At the PET-MAD, by classical dynamics level, cubic BaSnO<sub>3</sub> (element: O, temperature: 1200, vacancies: 2) (remark: an upper limit) shows a log10 of O's tracer diffusion coefficient (or its upper limit) at 1200 K with 2% of its sites empty, in dynamics under a universal potential of -7.43 cm²/s and a log10 of O's ionic conductivity (or its upper limit) at 1200 K with 2% of its sites empty, in dynamics under a universal potential of -1.92 S/cm.